First-principles data

At the ωB97X-D3(BJ) level, the gas-phase insertion RhH(CO)4 + SiF2 → Rh(SiHF2)(CO)4 shows a first reactant's reacting Rh–H bond length of 1.58 Å, a Mayer bond order of the first reactant's reacting rhodium–hydrogen bond of 0.78 and an atomic charge of Rh in the first reactant from Hirshfeld population analysis of 0.16 e.